## gaseous NbF4(NHMe), name: tetrafluoro(methylamido)niobium
CCSD(T)//ωB97X-D3(BJ) results
remark: not checked against measurements; the ion is at best metastable
adiabatic ionization energy: 9.39 eV

## gaseous PH2(NiPr2), name: (diisopropylamino)phosphine
PBE0-D3(BJ)//ωB97X-D3(BJ) results
remark: not checked against measurements; the ion is at best metastable
adiabatic ionization energy: 7.28 eV

## gaseous Cu(nacnac)(OH2), name: aqua(N,N'-dimethyl-2,4-pentanediiminato)copper
PBE0-D3(BJ)//ωB97X-D3(BJ) results
remark: not checked against measurements; a structure keeps a stray imaginary mode
adiabatic ionization energy: 6.01 eV

## gaseous Ni(allyl)(hfac), name: (allyl)(hexafluoroacetylacetonato)nickel
ωB97M-V//ωB97X-D3(BJ) results
remark: not checked against measurements
adiabatic ionisation energy to the rearranged cation: 8.25 eV
electron affinity at the fixed neutral geometry: 0.89 eV
adiabatic electron affinity EA_ad: 1.37 eV
E(neutral) − E(anion) at the anion's equilibrium geometry: 1.69 eV